Q: What does harmonic transition-state theory on r2SCAN+rVV10//rev-vdW-DF2 give for formation of a CH$_3$C(CH$_2$)(CH$_3$)N ligand from surface-bound Mo((CH$_3$)$_3$CN)2(N(CH$_3$)$_2$)2 with loss of H*, giving Mo(CH$_3$C(CH$_2$)(CH$_3$)N)((CH$_3$)$_3$CN)(N(CH$_3$)$_2$)2* on Mo(321) with a 5.4 Si/nm² precoverage (1.67 nm² cell) (remark: the same calculation in rev-vdW-DF2 missed its lab check on clean surfaces' barriers; may be too fast, as any rise to the separated fragments isn't counted)?
A: The log10 of the forward rate constant in s⁻¹ (200 °C) is 7.9, the log10 of the forward rate constant in s⁻¹ (300 °C) is 9.1, the log10 of the forward rate constant in s⁻¹ (400 °C) is 10.0 and the log10 of the reaction probability per collision from the gas (300 °C) is 0.0.

Q: What does harmonic transition-state theory on r2SCAN+rVV10//rev-vdW-DF2 give for the reaction Al(Cp)* → Al* + (Cp)* on Al/Cu-terminated η2-CuAl(001) (axes b < c < a) (remark: the same calculation in rev-vdW-DF2 missed its lab check on barriers; only an estimate, as no saddle converged)?
A: The log10 of the forward rate constant in s⁻¹ (200 °C) is 11.2, the log10 of the forward rate constant in s⁻¹ (300 °C) is 11.3, the log10 of the forward rate constant in s⁻¹ (400 °C) is 11.4, the log10 of the backward rate constant in s⁻¹ (300 °C, per site at unit coverages) is 8.0 and the log10 of the reaction probability per collision from the gas (300 °C) is 0.0.

Task: estimate the harmonic transition-state theory on r2SCAN+rVV10//rev-vdW-DF2 result for the reaction Cu(hfac)(cod)* → Cu(cod)* + hfac* on Al-terminated θ-CuAl2(001) precovered with 13.7 H per nm² (1.83 nm² cell, cod: 1,5-cyclooctadiene, hfac: hexafluoroacetylacetonate) (remark: the same calculation in rev-vdW-DF2 missed its lab check on clean surfaces' barriers; the surface itself rearranges; the layer rearranges into a higher form than its reference, and a lower one may exist; an adsorbed state may be short-lived; it may split as it lands; the barrier may be too high, as the path starts above the reactants' lowest state; the saddle has no imaginary mode on a rigid slab; may include a further rebuilding of the surface; may be too fast, as any rise to the separated fragments isn't counted).
Answer: log10 of the forward rate constant in s⁻¹ (200 °C) 4.1, log10 of the forward rate constant in s⁻¹ (300 °C) 5.5 and log10 of the forward rate constant in s⁻¹ (400 °C) 6.5

Task: estimate the harmonic transition-state theory on optB88-vdW//rev-vdW-DF2 result for Ir(cyclo[C(CHCH$_3$)CHCHCHCH])* → Ir* + cyclo[C(CHCH$_3$)CHCHCHCH]* on the Ir(111) surface bearing 3.9 N per nm² (1.03 nm² cell) (remark: the same calculation in rev-vdW-DF2 missed its lab check on clean surfaces' barriers; DFT didn't follow the whole path).
Answer: log10 of the forward rate constant in s⁻¹ (200 °C) -12.0, log10 of the forward rate constant in s⁻¹ (300 °C) -7.7, log10 of the forward rate constant in s⁻¹ (400 °C) -4.7 and log10 of the backward rate constant in s⁻¹ (300 °C, per site at unit coverages) -3.6

Task: estimate the harmonic transition-state theory on rev-vdW-DF2 result for the decomposition of surface-bound CNC(CH3)NC to surface-bound CNC(CH2)NC and hydrogen adatom on Ni(111) (remark: this method missed its lab check on barriers).
Answer: log10 of the forward rate constant in s⁻¹ (200 °C) -4.0, log10 of the forward rate constant in s⁻¹ (300 °C) -1.2, log10 of the forward rate constant in s⁻¹ (400 °C) 0.9 and log10 of the backward rate constant in s⁻¹ (300 °C, per site at unit coverages) 3.6

Q: What does harmonic transition-state theory on r2SCAN+rVV10//rev-vdW-DF2 give for the reaction Ru(CH2CHCH2)2(cod)* → Ru(CH2CHCH2)(CH2CHCH)(cod)* + H* on Ru(0001) precovered with 7.5 NH per nm² (1.59 nm² cell, cod: 1,5-cyclooctadiene) (remark: the same calculation in rev-vdW-DF2 missed its lab check on clean surfaces' barriers; the layer has a lower arrangement that the search missed; may be too fast, as any rise to the separated fragments isn't counted)?
A: The log10 of the forward rate constant in s⁻¹ (200 °C) is 13.0, the log10 of the forward rate constant in s⁻¹ (300 °C) is 13.1 and the log10 of the forward rate constant in s⁻¹ (400 °C) is 13.1.

Q: What does harmonic transition-state theory on rev-vdW-DF2 give for the reaction Al(acac)Cl* → Al(acac)* + Cl* on Al-terminated Ni2Al3(10-11) (acac: acetylacetonate) (remark: this method missed its lab check on barriers; the saddle has no imaginary mode on a rigid slab)?
A: The log10 of the forward rate constant in s⁻¹ (200 °C) is 6.1, the log10 of the forward rate constant in s⁻¹ (300 °C) is 7.2, the log10 of the forward rate constant in s⁻¹ (400 °C) is 8.0 and the log10 of the backward rate constant in s⁻¹ (300 °C, per site at unit coverages) is 8.6.

Q: What does harmonic transition-state theory on r2SCAN+rVV10//rev-vdW-DF2 give for the surface reaction NH$_3$_ads + F_ads → NH$_2$_ads + HF_ads on Si-terminated Mo$_5$Si$_3$(110) (remark: the same calculation in rev-vdW-DF2 missed its lab check on barriers; a lower minimum lies just before the saddle)?
A: The log10 of the forward rate constant in s⁻¹ (200 °C, per site at unit coverages) is -0.1, the log10 of the forward rate constant in s⁻¹ (300 °C, per site at unit coverages) is 2.0 and the log10 of the forward rate constant in s⁻¹ (400 °C, per site at unit coverages) is 3.4.

Q: What does harmonic transition-state theory on rev-vdW-DF2 give for the reaction Mo((CH3)3CN)2(N(CH3)2)2* + H* → Mo((CH3)3CN)2(N(CH3)2)* + HN(CH3)2* on Si-terminated hexagonal MoSi2(10-11) (remark: this method missed its lab check on barriers; a much lower path may exist; only an estimate, as no saddle converged)?
A: The log10 of the forward rate constant in s⁻¹ (200 °C, per site at unit coverages) is -3.0, the log10 of the forward rate constant in s⁻¹ (300 °C, per site at unit coverages) is -0.2, the log10 of the forward rate constant in s⁻¹ (400 °C, per site at unit coverages) is 1.7 and the log10 of the backward rate constant in s⁻¹ (300 °C, per site at unit coverages) is -13.0.

Task: estimate the harmonic transition-state theory on optB88-vdW//rev-vdW-DF2 result for Rh(hfac)(CO)$_2$* → Rh(hfac)(CO)* + CO* on Rh(111) at 15.9 Zn per nm² precoverage (1.57 nm² cell, hfac: hexafluoroacetylacetonate) (remark: the same calculation in rev-vdW-DF2 missed its lab check on clean surfaces' barriers; the barrier may be too high, as the path starts above the reactants' lowest state; may be too fast, as any rise to the separated fragments isn't counted).
Answer: log10 of the forward rate constant in s⁻¹ (200 °C) 4.9, log10 of the forward rate constant in s⁻¹ (300 °C) 6.6, log10 of the forward rate constant in s⁻¹ (400 °C) 7.7 and log10 of the reaction probability per collision from the gas (300 °C) -1.8

Q: What does harmonic transition-state theory on optB88-vdW//rev-vdW-DF2 give for the reaction Al(Me-amd)I2* → Al(Me-amd)I* + I* on Al-terminated NiAl(100) (Me-amd: N,N'-dimethylacetamidinate) (remark: the same calculation in rev-vdW-DF2 missed its lab check on barriers; a bond is so stretched that an adsorbate may be little more than its pieces; close to its periodic image, so may depend on the cell's size; no saddle was found on the path)?
A: The log10 of the forward rate constant in s⁻¹ (200 °C) is 10.9, the log10 of the forward rate constant in s⁻¹ (300 °C) is 11.4 and the log10 of the forward rate constant in s⁻¹ (400 °C) is 11.7.

Q: What does harmonic transition-state theory on optB88-vdW//rev-vdW-DF2 give for SiN(CH$_3$)$_2$* + H* → HN(CH$_3$)$_2$* + Si* on Si-terminated HfSi(210) (axes b < c < a) (remark: the same calculation in rev-vdW-DF2 missed its lab check on barriers)?
A: The log10 of the forward rate constant in s⁻¹ (200 °C, per site at unit coverages) is -3.8, the log10 of the forward rate constant in s⁻¹ (300 °C, per site at unit coverages) is -0.8, the log10 of the forward rate constant in s⁻¹ (400 °C, per site at unit coverages) is 1.4 and the log10 of the backward rate constant in s⁻¹ (300 °C, per site at unit coverages) is -0.7.

Q: What does harmonic transition-state theory on r2SCAN+rVV10//rev-vdW-DF2 give for the reaction Al(CH3CH(CH2)CH3)3* → Al(CH3CH(CH2)CH3)2* + CH3CH(CH2)CH3* on Al-terminated RuAl(100) precovered with 1.9 acac per nm² (1.61 nm² cell, acac: acetylacetonate) (remark: the same calculation in rev-vdW-DF2 missed its lab check on clean surfaces' barriers; the barrier may be too high, as the path starts above the reactants' lowest state; only an estimate, as no saddle converged; may be too fast, as any rise to the separated fragments isn't counted)?
A: The log10 of the forward rate constant in s⁻¹ (200 °C) is 2.3, the log10 of the forward rate constant in s⁻¹ (300 °C) is 4.0 and the log10 of the forward rate constant in s⁻¹ (400 °C) is 5.2.

Task: estimate the harmonic transition-state theory on RPBE//rev-vdW-DF2 result for CH$_3$CH(CH$_3$)OH* → CH$_3$C(CH$_3$)OH* + H* on Pt(111) (remark: further bonds break past the saddle; the reactant is unbound in this method, so this means little).
Answer: log10 of the forward rate constant in s⁻¹ (200 °C) 9.1, log10 of the forward rate constant in s⁻¹ (300 °C) 9.8 and log10 of the forward rate constant in s⁻¹ (400 °C) 10.3

Q: What does harmonic transition-state theory on RPBE//rev-vdW-DF2 give for the surface step Al(CH$_3$)Cl* → AlCl* + CH$_3$* on Al-terminated ZrAl$_3$(110) with the D0₂₃ structure?
A: The log10 of the forward rate constant in s⁻¹ (200 °C) is 7.9, the log10 of the forward rate constant in s⁻¹ (300 °C) is 8.7, the log10 of the forward rate constant in s⁻¹ (400 °C) is 9.2 and the log10 of the backward rate constant in s⁻¹ (300 °C, per site at unit coverages) is 11.0.

Task: estimate the harmonic transition-state theory on rev-vdW-DF2 result for the reaction IrCl(CO)3* → IrCl(CO)2* + CO* on Al/Ir-terminated IrAl(110) precovered with 3.9 C2H5 per nm² (1.02 nm² cell) (remark: this method missed its lab check on clean surfaces' barriers; may be too fast, as any rise to the separated fragments isn't counted).
Answer: log10 of the forward rate constant in s⁻¹ (200 °C) 8.9, log10 of the forward rate constant in s⁻¹ (300 °C) 9.6 and log10 of the forward rate constant in s⁻¹ (400 °C) 10.1

Q: What does harmonic transition-state theory on rev-vdW-DF2 give for the loss of one N atom from adsorbed HCN to the Si/Ti-terminated Ti$_5$Si$_3$(0001) surface, leaving CH* and N* (remark: this method missed its lab check on barriers; the program warned about an electronic state)?
A: The log10 of the forward rate constant in s⁻¹ (200 °C) is -3.0, the log10 of the forward rate constant in s⁻¹ (300 °C) is -0.2, the log10 of the forward rate constant in s⁻¹ (400 °C) is 1.9 and the log10 of the reaction probability per collision from the gas (300 °C) is 0.0.

Task: estimate the harmonic transition-state theory on r2SCAN+rVV10//rev-vdW-DF2 result for H loss from SiH$_2$Cl$_2$* to give SiHCl$_2$* and H* on the Si-terminated (110) facet of Mo$_3$Si already carrying 8.9 Cl adatoms per nm² (1.35 nm² cell) (remark: the same calculation in rev-vdW-DF2 missed its lab check on clean surfaces' barriers; it may split as it lands; the barrier may be too low, as DFT didn't follow the whole path).
Answer: log10 of the forward rate constant in s⁻¹ (200 °C) -10.6, log10 of the forward rate constant in s⁻¹ (300 °C) -6.9 and log10 of the forward rate constant in s⁻¹ (400 °C) -4.3

Task: estimate the harmonic transition-state theory on optB88-vdW//rev-vdW-DF2 result for the reaction Hf(N(CH3)2)(NH2)(Cp)* → Hf(HN(CH3)2)Cp(NH)* on Hf/N-terminated HfN(100) (remark: the same calculation in rev-vdW-DF2 missed its lab check on barriers).
Answer: log10 of the forward rate constant in s⁻¹ (200 °C) -7.8, log10 of the forward rate constant in s⁻¹ (300 °C) -4.1, log10 of the forward rate constant in s⁻¹ (400 °C) -1.5 and log10 of the backward rate constant in s⁻¹ (300 °C) 7.6

Q: What does harmonic transition-state theory on r2SCAN+rVV10//rev-vdW-DF2 give for the reaction Ti(N(CH3)2)3Cp(NH)* → Ti(HN(CH3)2)(N(CH3)2)2CpN* on N/Ti-terminated TiN(100) (remark: the same calculation in rev-vdW-DF2 missed its lab check on barriers; only an estimate, as no saddle converged; further bonds break past the saddle)?
A: The log10 of the forward rate constant in s⁻¹ (200 °C) is 2.7, the log10 of the forward rate constant in s⁻¹ (300 °C) is 4.7, the log10 of the forward rate constant in s⁻¹ (400 °C) is 6.1 and the log10 of the backward rate constant in s⁻¹ (300 °C) is 4.3.

Task: estimate the harmonic transition-state theory on RPBE//rev-vdW-DF2 result for the reaction Co(acac)3* → Co(CH3C(O)CHC(CH2)O)(acac)2* + H* on Si-terminated CoSi2(111) precovered with 5.4 Cl per nm² (1.49 nm² cell, acac: acetylacetonate) (remark: may be too fast, as any rise to the separated fragments isn't counted; the reactant is unbound in this method, so this means little).
Answer: log10 of the forward rate constant in s⁻¹ (200 °C) 3.8, log10 of the forward rate constant in s⁻¹ (300 °C) 5.4 and log10 of the forward rate constant in s⁻¹ (400 °C) 6.6

Q: What does harmonic transition-state theory on r2SCAN+rVV10//rev-vdW-DF2 give for the surface reaction RhCl3(ads) → RhCl2(ads) + Cl(ads) on Al/Rh-terminated RhAl(110) initially covered with 11.9 H adatoms per nm² (1.01 nm² cell) (remark: the same calculation in rev-vdW-DF2 missed its lab check on clean surfaces' barriers; it may split as it lands; may be too fast, as any rise to the separated fragments isn't counted)?
A: The log10 of the forward rate constant in s⁻¹ (200 °C) is 7.6, the log10 of the forward rate constant in s⁻¹ (300 °C) is 8.6 and the log10 of the forward rate constant in s⁻¹ (400 °C) is 9.2.

Q: What does harmonic transition-state theory on rev-vdW-DF2 give for the reaction Ti(N(CH3)2)2(Cp)* → Ti(N(CH3)2)2* + (Cp)* on Si/Ti-terminated C54-TiSi2(131) (axes a < b < c) (remark: this method missed its lab check on barriers)?
A: The log10 of the forward rate constant in s⁻¹ (200 °C) is -5.4, the log10 of the forward rate constant in s⁻¹ (300 °C) is -2.1, the log10 of the forward rate constant in s⁻¹ (400 °C) is 0.3 and the log10 of the backward rate constant in s⁻¹ (300 °C, per site at unit coverages) is -10.6.

Q: What does harmonic transition-state theory on optB88-vdW//rev-vdW-DF2 give for the reaction Al(CH3)2Cl* → Al(CH3)2* + Cl* on Al/Co-terminated CoAl(110) precovered with 3.3 CH2CHCH2 per nm² (0.91 nm² cell) (remark: the same calculation in rev-vdW-DF2 missed its lab check on clean surfaces' barriers; the barrier may be too high, as the path starts above the reactants' lowest state; the layer rearranges into a higher form than its reference, and a lower one may exist; no saddle, and the path may rise further; may be too fast, as any rise to the separated fragments isn't counted)?
A: The log10 of the forward rate constant in s⁻¹ (200 °C) is 6.6, the log10 of the forward rate constant in s⁻¹ (300 °C) is 7.6, the log10 of the forward rate constant in s⁻¹ (400 °C) is 8.3 and the log10 of the reaction probability per collision from the gas (300 °C, if the layer doesn't block it) is 0.0.

Task: estimate the harmonic transition-state theory on RPBE//rev-vdW-DF2 result for the Ni(CH$_2$CHCH$_2$)$_2$* → Ni(CH$_2$CHCH$_2$)* + CH$_2$CHCH$_2$* step on the Ni/Si-terminated NiSi(010) slab (bulk axes ordered b < a < c).
Answer: log10 of the forward rate constant in s⁻¹ (200 °C) 10.9, log10 of the forward rate constant in s⁻¹ (300 °C) 11.5, log10 of the forward rate constant in s⁻¹ (400 °C) 11.9, log10 of the backward rate constant in s⁻¹ (300 °C, per site at unit coverages) 1.7 and log10 of the reaction probability per collision from the gas (300 °C) 0.0

Q: What does harmonic transition-state theory on RPBE//rev-vdW-DF2 give for the reaction TiI* → Ti* + I* on Al-terminated γ-TiAl(110) precovered with 17.5 Al per nm² (1.37 nm² cell)?
A: The log10 of the forward rate constant in s⁻¹ (200 °C) is 1.2, the log10 of the forward rate constant in s⁻¹ (300 °C) is 3.1, the log10 of the forward rate constant in s⁻¹ (400 °C) is 4.5 and the log10 of the backward rate constant in s⁻¹ (300 °C, per site at unit coverages) is 9.8.

Q: What does harmonic transition-state theory on optB88-vdW//rev-vdW-DF2 give for the reaction Al(CH3)2Cl* → Al(CH3)2* + Cl* on Al/Sc-terminated Al3Sc(111) precovered with 2.5 (MeCp) per nm² (2.03 nm² cell) (remark: the same calculation in rev-vdW-DF2 missed its lab check on clean surfaces' barriers; the surface itself rearranges; the layer rearranges into a higher form than its reference, and a lower one may exist; may include a further rebuilding of the surface; may be too fast, as any rise to the separated fragments isn't counted)?
A: The log10 of the forward rate constant in s⁻¹ (200 °C) is 8.5, the log10 of the forward rate constant in s⁻¹ (300 °C) is 9.1, the log10 of the forward rate constant in s⁻¹ (400 °C) is 9.6 and the log10 of the reaction probability per collision from the gas (300 °C, if the layer doesn't block it) is -1.3.

Task: estimate the harmonic transition-state theory on RPBE//rev-vdW-DF2 result for the fragmentation of adsorbed Si$_3$H$_8$ into adsorbed SiH$_3$SiHSiH$_3$ and one hydrogen adatom on the Si-terminated (112) face of tetragonal WSi$_2$ with silicon predeposited at an areal density of 14.5 atoms/nm² (1.24 nm² cell) (remark: the surface itself rearranges; the layer rearranges into a lower form than its reference; an adsorbed state may be short-lived; the search may have missed a lower arrangement of the layer; the reactant is unbound in this method, so this means little).
Answer: log10 of the forward rate constant in s⁻¹ (200 °C) 7.7, log10 of the forward rate constant in s⁻¹ (300 °C) 8.4 and log10 of the forward rate constant in s⁻¹ (400 °C) 9.0